Computed values

Q: What does PET-OMAD-S (machine-learned potential) give for Ga2CuSiN4 [P-6m2, #187]?
A: The volume is 10.3 Å³ per atom.

Q: What does LDA+U give for Cu3In2ScO6 [C2/m, #12]?
A: The mean electron effective mass is 0.47 electron masses.

Task: estimate the DFT (PBE) result for Pb substituting for Sb in MnPtSb [F-43m] (1 in 8).
Answer: lattice constant a 6.240 Å, mean distance from the doped site to its 4 nearest neighbours 2.776 Å and change in volume per atom 0.612 %

Task: estimate the r²SCAN+D3(BJ) result for Cd substituting for In in InGaAlP3 [P3m1] (1 in 4) (remark: doubtful: the moment doesn't fit the electron count, so bands are partly filled on this k-mesh).
Answer: net spin moment of the cell 0.556 μB and largest spin moment on one atom 0.064 μB